Calculated properties

* C2/c Ta<sub>2</sub>O<sub>5</sub>(111) on Im-3m Fe(110): r2SCAN+rVV10 (remark: this method missed its lab check) bulk static ε<sub>r</sub> of the film material along the surface normal 26.0, bulk ε<sub>∞</sub> of the film material along the surface normal 5.01